First-principles data

| compound | symmetry | theory | ionization potential (IP) [eV] |
|---|---|---|---|
| (010)-oriented Au₂Sb₂TeSe surface | P1̄ | r2SCAN+rVV10 | 5.00 |